First-principles data

When monoclinic HfSnS₄ in C2/m is calculated with HSE06+D3, the distance from tin to the closest atom in its first coordination shell is 2.538 Å and the maximum distance from Sn to its first-shell neighbors is 2.597 Å.
We ran HSE06 on monoclinic Pb₃SnS₄ in C2/c (remark: doubtful: the cell may not be fully relaxed) and found that its distance from tin to the closest atom in its first coordination shell is 2.895 Å and its maximum distance from Sn to its first-shell neighbors is 2.960 Å.
When PdAuAg2Sn6 in P2 is calculated with r2SCAN, the distance from tin to the closest atom in its first coordination shell is 2.731 Å and the maximum distance from Sn to its first-shell neighbors is 3.462 Å.
When monoclinic Cu₄Ag₂PdIn₃Sn₂ in Pm is calculated with r2SCAN, the distance from tin to the closest atom in its first coordination shell is 2.554 Å and the maximum distance from Sn to its first-shell neighbors is 3.290 Å.
We ran r2SCAN on AuCu3Sn4 in C2/m and found that its distance from tin to the closest atom in its first coordination shell is 2.666 Å and its maximum distance from Sn to its first-shell neighbors is 2.812 Å.